DFT results

Task: estimate the LAK result for AuAlSe₂ (P3m1) (remark: doubtful: it includes the strain energy of another functional's geometry).
Answer: energy of formation -0.35 eV per atom

Q: What does DFT (LDA) give for TiF₂Br₂ (Cmmm) (biaxially strained by -2% in the (010) plane)?
A: The volume is 22.0 Å³ per atom.